## NbSn2/Ge(111) interface
r2SCAN meta-GGA results
γ_int: 0.82 J m-2

## P63/mmc NiSb(0001) on R-3c Al6Ge5(11-20)
r2SCAN+rVV10 with HSE06 band edges results
remark: this method failed a lab check: a barrier's change between two metals on one substrate
n-type barrier height: 0.71 eV
p-type barrier height: 0.10 eV